DFT results

## body-centered cubic K, (111) surface plane, 21.2 Å thick layer
DFT (r2SCAN) results
remark: doubtful: it includes the strain energy of another functional's geometry
surface formation energy: 0.2 J m-2
experimental value: K (Im-3m): mean surface energy 0.12 J/m²

## Hg₂PBr [R3m], (112̄0) surface plane, 6.5 Å thick layer
DFT-PBE results
surface formation energy: 0.0 J m-2

## LiBiO3 [R-3c], (11-20) surface, 10.9 Å film
DFT-PBE results
remark: doubtful: the gap is so narrow that the bands may be crossed or inverted
computed bandgap energy: 0.1 eV
experimental value: bulk LiBiO3 (Pccn): optical gap 1.8 eV (diffuse reflectance)

## ZnCdS2 [P-4m2]
PET-OMat-S (machine-learned potential) results
G_VRH: 24.69 GPa
polycrystalline Young's modulus (Hill): 65.14 GPa
mixing energy relative to CdS and ZnS in the F4̄3m structure: 17.47 meV per atom
Hill-averaged Poisson ratio: 0.319
polycrystalline longitudinal sound velocity: 4.616 km s⁻¹
polycrystalline shear wave velocity: 2.379 km s⁻¹

## gallium aluminum arsenide (Ga₂AlAs₃) [P3m1], (112̄0) surface plane, 6.1 Å thick layer
SCAN results
electron affinity: 4.8 eV

## BiInAsSb [R3m], neutral As-on-In antisite, 28-atom cell, from the pure elements
DFT-PBEsol results
remark: doubtful
formation energy: -0.2 eV

## VTaO4 [Cmmm]
DFT-PBEsol results
mean atomic volume: 11 Å^3/atom

## Pb₃S₂Se [P3̄m1], (112̄0) surface plane, 4.2 Å thick layer
DFT (LDA) results
computed smallest direct gap: 1.732 eV

## HInO₂ [Pmn2₁], (100) surface plane, 6.6 Å thick layer
revPBE results
electron affinity: 4.6 eV

## Hf₂SSe₂Te [P3m1], antimony atom occupying a tellurium lattice site (Sb(Te)), 1/4 substitution
DFT (LDA) results
remark: doubtful: the average over energy may be far from the value at the Fermi level itself, and can even change the other way
near-Fermi-level density of states (DOS, window half-width ≈ 0.4 eV): 0.239 states/eV per atom

## rock-salt ZnO [Fm3̄m], (001) surface plane, 8.5 Å thick layer
HSEsol results
computed bandgap energy: 2.4 eV
experimental value: bulk ZnO (P63mc): band gap 3.4 eV (0 K)

## Cd3Br4Cl2 [P-1], sheet, 2 layers
DFT (LDA) results
electron effective mass m*: 0.54 m0